DFT results

Compound & Space group & Case & Theory & Result \\
\hline
nickel tin telluride Ni$_6$SnTe$_2$ & I4mm & (100)-oriented surface, 7.5 Å film & mBEEF & D(E) averaged from about 0.2 eV below to about 0.2 eV above E$_F$ 0.776 states/eV per atom \\
intermetallic BaIrCu (100) & C2/m & 10.6 Å film & MS1 & D(E) averaged from about 0.2 eV below to about 0.2 eV above E$_F$ 0.554 states/eV per atom \\
intermetallic Au$_2$ZnGa$_2$ (0001) & P-3m1 & 5.3 Å film & GGA-PBEsol & D(E) averaged from about 0.2 eV below to about 0.2 eV above E$_F$ 0.503 states/eV per atom \\
La3IrPt & C2/m & (100) surface, 14.2 Å film & r2SCAN meta-GGA & D(E) averaged from about 0.2 eV below to about 0.2 eV above E$_F$ 0.695 states/eV per atom \\
Mg2YNi & Cmcm & (010) surface, 9.9 Å film & HSE06 hybrid DFT & D(E) averaged from about 0.2 eV below to about 0.2 eV above E$_F$ 0.506 states/eV per atom \\
scandium oxide Sc$_2$O & P-3m1 & (11-20)-oriented surface, 6.4 Å film & GGA-PBEsol & D(E) averaged from about 0.2 eV below to about 0.2 eV above E$_F$ 1.008 states/eV per atom \\
ruthenium niobium oxide RuNbO$_4$ & P-42$_1$m & (001)-oriented surface, 11.5 Å film & GGA-PBEsol & D(E) averaged from about 0.2 eV below to about 0.2 eV above E$_F$ 0.388 states/eV per atom \\
Pd2AsTe & P21/c & (010) surface, 6.4 Å film & GGA-PBEsol & D(E) averaged from about 0.2 eV below to about 0.2 eV above E$_F$ 0.610 states/eV per atom \\
intermetallic Ca$_2$Ag & I4/mmm & - & r2SCAN meta-GGA & D(E) averaged from about 0.2 eV below to about 0.2 eV above E$_F$ 0.853 states/eV per atom; ⟨v$_F$⟩ 4.560 10⁵ m/s \\
intermetallic Sc$_2$Au$_3$Ag (110) & P4mm & 12.4 Å film & HSE06 hybrid DFT & D(E) averaged from about 0.2 eV below to about 0.2 eV above E$_F$ 0.463 states/eV per atom \\
HfTaSi & I4/mmm & - & HSEsol & D(E) averaged from about 0.2 eV below to about 0.2 eV above E$_F$ 0.326 states/eV per atom \\
intermetallic La$_3$Y$_2$Au$_3$ (001) & Immm & 10.9 Å film & GGA-PBEsol & D(E) averaged from about 0.2 eV below to about 0.2 eV above E$_F$ 1.435 states/eV per atom \\
intermetallic La$_5$CoAu$_2$ (100) & Pbam & 9.0 Å film & r2SCAN+rVV10 & D(E) averaged from about 0.2 eV below to about 0.2 eV above E$_F$ 1.049 states/eV per atom \\
BaMgAuGa2 & Imm2 & (100) surface, 11.1 Å film & HSE06 hybrid DFT & D(E) averaged from about 0.2 eV below to about 0.2 eV above E$_F$ 0.547 states/eV per atom \\
intermetallic V$_2$Pd$_3$ (110) & I4/mmm & 7.6 Å film & GGA-PBEsol & D(E) averaged from about 0.2 eV below to about 0.2 eV above E$_F$ 1.124 states/eV per atom; spin polarisation near the Fermi level 12.49 %; maximum spin magnetic moment on a single atom 1.338 μ_B \\
intermetallic Pd$_3$Ag$_2$Sn (010) & Cmmm & 12.3 Å film & r2SCAN meta-GGA & D(E) averaged from about 0.2 eV below to about 0.2 eV above E$_F$ 0.247 states/eV per atom \\